r2SCAN+rVV10 predicts that orthorhombic CeEuAgTe3 in Cmcm has an atomic volume of 31 Å³/atom.
r2SCAN+rVV10 gives NaYZnCl6 in P-31c an atomic volume of 25 Å³/atom.